Calculated properties

## Mg₃CdHg₂Te₆ (Pm, no. 6)
PBE results
harmonic mean of the directional hole effective masses: 0.129 m0

## B₃PAsSb (P3m1, no. 156)
GLLB-SC results
harmonic mean of the directional hole effective masses: 0.275 m0

## WSSe (P-6m2)
GFN1-xTB (tight binding) results
harmonic mean of the directional hole effective masses: 1.162 m0

## ScAl₃N₄ (Pm3̄m, no. 221)
r2SCAN results
harmonic mean of the directional hole effective masses: 0.438 m0

## Bi₂Te₃ (R3̄m, no. 166)
r2SCAN+D3(BJ) results
harmonic mean of the directional hole effective masses: 0.065 m0
measured: hole mass 0.21 m_e (300 K)

## PbMgO₂ (P4mm, no. 99)
rev-vdW-DF2 results
remark: doubtful
harmonic mean of the directional hole effective masses: 1.232 m0

## Hf₂ZrS₂Se₄ (Cm, no. 8)
LDA results
harmonic mean of the directional hole effective masses: 0.269 m0

## SiCO4 (C2221)
PBE results
harmonic mean of the directional hole effective masses: 2.014 m0

## MgIn₂HfO₆ (P3̄m1, no. 164), +0.75% strain applied along the [112̄0] axis
r2SCAN+D3(BJ)-ATM results
remark: doubtful
harmonic mean of the directional hole effective masses: 1.695 m0

## NaBiTi₂O₆ (C2/m, no. 12), +2% (100) biaxial strain
r2SCAN results
remark: doubtful
harmonic mean of the directional hole effective masses: 1.319 m0

## ZrSeS (P3m1, no. 156)
PBE+D3(BJ) results
harmonic mean of the directional hole effective masses: 0.305 m0

## cubic BaZrO₃, -2.4% strain applied along the [110] axis
PBE results
remark: doubtful
harmonic mean of the directional hole effective masses: 1.208 m0